Calculated properties

Task: estimate the r2SCAN meta-GGA result for RbV2SbO8 (space group C2/m, no. 12).
Answer: average Bader volume per Rb atom 27.1 Å^3, average Bader volume per V atom 7.8 Å^3, average Bader volume per Sb atom 8.7 Å^3 and average Bader volume per O atom 17.4 Å^3

Task: estimate the r2SCAN meta-GGA result for PdCuAgAu (space group P4mm).
Answer: average Bader volume per Pd atom 16.2 Å^3, average Bader volume per Cu atom 10.8 Å^3, average Bader volume per Ag atom 15.8 Å^3 and average Bader volume per Au atom 18.3 Å^3

Q: What does r2SCAN meta-GGA give for CmCrPo2O (space group C2/m, no. 12)?
A: The average Bader volume of Cm is 19.9 Å^3, the average Bader volume per Cr atom is 12.9 Å^3, the average Bader volume per Po atom is 37.2 Å^3 and the average Bader volume per O atom is 12.8 Å^3.

Q: What does r2SCAN meta-GGA give for LaY11 intermetallic (space group P6/mmm, no. 191)?
A: The average Bader volume per La atom is 41.5 Å^3 and the average Bader volume per Y atom is 33.3 Å^3.

Q: What does r2SCAN+rVV10 give for In2Sn2Bi intermetallic (space group I4/mmm, no. 139)?
A: The average Bader volume per In atom is 25.5 Å^3, the average Bader volume per Sn atom is 27.3 Å^3 and the average Bader volume per Bi atom is 32.0 Å^3.

Task: estimate the r2SCAN+rVV10 result for LaY2Se4 (space group Cmcm).
Answer: average Bader volume per La atom 22.7 Å^3, average Bader volume per Y atom 15.4 Å^3 and average Bader volume per Se atom 33.6 Å^3

Task: estimate the r2SCAN meta-GGA result for Ti4AsSe5 (space group C2/m, no. 12).
Answer: average Bader volume per Ti atom 10.1 Å^3, average Bader volume per As atom 23.9 Å^3 and average Bader volume per Se atom 28.1 Å^3

Q: What does r2SCAN meta-GGA give for Ti3Mn4Al intermetallic (space group P4/mmm, no. 123)?
A: The average Bader volume per Ti atom is 11.1 Å^3, the average Bader volume per Mn atom is 17.3 Å^3 and the average Bader volume per Al atom is 12.9 Å^3.

Task: estimate the r2SCAN meta-GGA result for Na2AlUS5 (sodium aluminum uranium sulfide) (space group Cmc2_1, no. 36).
Answer: average Bader volume per Na atom 10.3 Å^3, average Bader volume per Al atom 5.5 Å^3, average Bader volume per U atom 18.5 Å^3 and average Bader volume per S atom 34.5 Å^3

Task: estimate the r2SCAN meta-GGA result for Mg4Pd2In5 (space group P2/m).
Answer: average Bader volume per Mg atom 6.6 Å^3, average Bader volume per Pd atom 27.6 Å^3 and average Bader volume per In atom 29.7 Å^3

Task: estimate the r2SCAN+U result for TlFeCr2O8 (thallium iron chromium oxide) (space group C2/m, no. 12).
Answer: average Bader volume per Tl atom 28.8 Å^3, average Bader volume per Fe atom 7.4 Å^3, average Bader volume per Cr atom 7.3 Å^3 and average Bader volume per O atom 16.2 Å^3

Task: estimate the r2SCAN+rVV10 result for K2GaAsI6 (space group R3, no. 146).
Answer: average Bader volume per K atom 25.3 Å^3, average Bader volume per Ga atom 19.9 Å^3, average Bader volume per As atom 18.9 Å^3 and average Bader volume per I atom 49.9 Å^3

Task: estimate the r2SCAN meta-GGA result for La2Ag6Zn3 intermetallic (space group P-62m, no. 189).
Answer: average Bader volume per La atom 24.0 Å^3, average Bader volume per Ag atom 21.8 Å^3 and average Bader volume per Zn atom 17.9 Å^3

Q: What does r2SCAN+rVV10 give for C16H10CuF6N2O2 (space group P-1)?
A: The average Bader volume per N atom is 12.5 Å^3, the average Bader volume per H atom is 6.1 Å^3, the average Bader volume per Cu atom is 10.9 Å^3, the average Bader volume per C atom is 9.4 Å^3, the average Bader volume per O atom is 13.1 Å^3 and the average Bader volume per F atom is 15.0 Å^3.

Task: estimate the r2SCAN meta-GGA result for Cr4GaGeN2 (space group P-6m2).
Answer: average Bader volume per Cr atom 9.7 Å^3, average Bader volume per Ga atom 17.4 Å^3, average Bader volume per Ge atom 17.4 Å^3 and average Bader volume per N atom 10.0 Å^3

Task: estimate the r2SCAN meta-GGA result for Na2Ni2ZrS4 (sodium nickel zirconium sulfide) (space group P-1, no. 2).
Answer: average Bader volume per Na atom 9.4 Å^3, average Bader volume per Ni atom 12.1 Å^3, average Bader volume per Zr atom 12.4 Å^3 and average Bader volume per S atom 26.7 Å^3

Q: What does r2SCAN+rVV10 give for SbTe3 (space group C2/m, no. 12)?
A: The average Bader volume per Sb atom is 28.0 Å^3 and the average Bader volume per Te atom is 32.3 Å^3.

Task: estimate the r2SCAN meta-GGA result for Mg3NiSi3 (magnesium nickel silicide) (space group C2/m, no. 12).
Answer: average Bader volume per Mg atom 6.2 Å^3, average Bader volume per Ni atom 18.2 Å^3 and average Bader volume per Si atom 26.4 Å^3

Task: estimate the r2SCAN+rVV10 result for Zr2AsSe2 (space group R-3m, no. 166).
Answer: average Bader volume per Zr atom 13.8 Å^3, average Bader volume per As atom 25.9 Å^3 and average Bader volume per Se atom 31.5 Å^3

Task: estimate the r2SCAN meta-GGA result for ZrCrSi (space group P4/nmm).
Answer: average Bader volume per Zr atom 15.3 Å^3, average Bader volume per Cr atom 12.8 Å^3 and average Bader volume per Si atom 21.7 Å^3

Q: What does r2SCAN meta-GGA give for CaCu2Sn intermetallic (space group P6_3/mmc, no. 194)?
A: The average Bader volume per Ca atom is 15.0 Å^3, the average Bader volume per Cu atom is 19.5 Å^3 and the average Bader volume per Sn atom is 28.5 Å^3.

Q: What does r2SCAN meta-GGA give for YSc2Ag2 (space group P4/mbm)?
A: The average Bader volume per Y atom is 22.6 Å^3, the average Bader volume per Sc atom is 14.1 Å^3 and the average Bader volume per Ag atom is 31.9 Å^3.

Q: What does r2SCAN meta-GGA give for Rh2CuZn intermetallic (space group C2/m, no. 12)?
A: The average Bader volume per Rh atom is 15.2 Å^3, the average Bader volume per Cu atom is 11.3 Å^3 and the average Bader volume per Zn atom is 11.0 Å^3.

Task: estimate the r2SCAN meta-GGA result for Rh3AgZn4 (space group P4/mmm).
Answer: average Bader volume per Rh atom 16.7 Å^3, average Bader volume per Ag atom 15.8 Å^3 and average Bader volume per Zn atom 10.9 Å^3

Task: estimate the r2SCAN meta-GGA result for TaNb2W5 intermetallic (space group I4/mmm, no. 139).
Answer: average Bader volume per Ta atom 14.3 Å^3, average Bader volume per Nb atom 14.1 Å^3 and average Bader volume per W atom 18.0 Å^3

Task: estimate the r2SCAN+U+rVV10 result for TiIBr2 (space group Amm2, no. 38).
Answer: average Bader volume per Ti atom 10.4 Å^3, average Bader volume per I atom 44.2 Å^3 and average Bader volume per Br atom 36.8 Å^3

Task: estimate the r2SCAN meta-GGA result for Y2MnPt4Al3 intermetallic (space group P-4m2, no. 115).
Answer: average Bader volume per Y atom 15.4 Å^3, average Bader volume per Mn atom 12.8 Å^3, average Bader volume per Pt atom 29.4 Å^3 and average Bader volume per Al atom 7.0 Å^3

Q: What does r2SCAN meta-GGA give for Y2AgGa2 intermetallic (space group P4/mbm, no. 127)?
A: The average Bader volume per Y atom is 17.1 Å^3, the average Bader volume per Ag atom is 27.3 Å^3 and the average Bader volume per Ga atom is 24.1 Å^3.

Task: estimate the r2SCAN meta-GGA result for BaPt2P2 (barium platinum phosphide) (space group I4/mmm, no. 139).
Answer: average Bader volume per Ba atom 24.6 Å^3, average Bader volume per Pt atom 22.7 Å^3 and average Bader volume per P atom 17.1 Å^3

Task: estimate the r2SCAN+rVV10 result for C14H19NO2 (space group P2_1, no. 4).
Answer: average Bader volume per C atom 9.7 Å^3, average Bader volume per H atom 6.2 Å^3, average Bader volume per O atom 16.5 Å^3 and average Bader volume per N atom 14.0 Å^3

Task: estimate the r2SCAN meta-GGA result for Y3ONTe2 (space group Pnma).
Answer: average Bader volume per Y atom 15.0 Å^3, average Bader volume per O atom 13.5 Å^3, average Bader volume per N atom 17.8 Å^3 and average Bader volume per Te atom 43.6 Å^3

Q: What does r2SCAN meta-GGA give for CsWAsO6 (space group Ima2)?
A: The average Bader volume per Cs atom is 32.1 Å^3, the average Bader volume per W atom is 8.7 Å^3, the average Bader volume per As atom is 5.7 Å^3 and the average Bader volume per O atom is 12.7 Å^3.